Calculated properties

DFT (PBE) predicts that the (100) surface of GaAl4As5 (space group I-4) (9.0 Å film) has an electron affinity of 4.3 eV.